1. MoNbSeTe$_3$ (P$\bar{6}$m2, no. 187), -1.5% [1$\bar{1}$00] uniaxial strain: BEEF-vdW volume 26.1 Å³ per atom